Within r2SCAN+rVV10, TlGeAsO₄ (P2₁/m) is found to have an average partial charge on thallium by Bader partitioning of 0.79 e, an average partial charge on germanium by Bader partitioning of 2.43 e, an average partial charge on arsenic by Bader partitioning of 1.81 e and an average partial charge on oxygen by Bader partitioning of -1.26 e.
HoNi₂Si₂ (I4/mmm) was studied in r2SCAN, where its free-carrier plasma frequency equals 5.08 eV, its root-mean-square Fermi velocity equals 4.76 ×10⁵ m/s, its product of resistivity and mean free path equals 10.1 ×10⁻¹⁶ Ω m², its smallest intraband plasma frequency equals 4.59 eV, its maximum plasma energy ħω_p equals 5.94 eV and its resistivity scaling figure of merit ρλ for the best axis equals 8.04 ×10⁻¹⁶ Ω m².